Simulation summary

formula; symmetry; method; specific heat cv at 298 K [kJ/(kg K)]
MoK2O3S; C2/m; DFT-r2SCAN; 0.570
arsenopyrite-type RuSbS; -; DFT-r2SCAN; 0.262
Bi3Se4Br; C2/m; r²SCAN+rVV10; 0.190
Sr5Cr3O12F; P21; r²SCAN+U; 0.513
AlIn3N4; Cm; DFT-r2SCAN; 0.346
MgMnSi2O6; C2/c; r²SCAN+U; 0.718
C10H16O4S2; P-1; r²SCAN+rVV10; 1.07
NiSeO4·H2O; C2/c; r²SCAN+U; 0.623
AgK2Sb; Cmcm; r²SCAN+rVV10; 0.317
K2NiF4-type MnSr2O4; -; r²SCAN+U; 0.480
Bi2CaSe4; R-3m; r²SCAN+rVV10; 0.219
CaCl2·2H2O; Pbcn; r²SCAN+rVV10; 1.01
SrGeOS2; P212121; DFT-r2SCAN; 0.441
BaMnP2O8; C2/m; r²SCAN+U; 0.513
TiSrBaO4; I4mm; DFT-r2SCAN; 0.432
MgAuF5; P-1; DFT-r2SCAN; 0.452